HSE06+D3 gives a freestanding sheet of TeSe$_2$ (space group C2/m) (2 layers) an electron effective mass m* of 0.25 m0.
PBEsol predicts that Nb on the Zr site (NbZr) (next to 12 Al and 4 Zr) in YZr$_3$Al$_8$ intermetallic (space group R3m) (1 in 12) has a DOS within ~0.4 eV of E$_F$ of 0.414 states/eV per atom.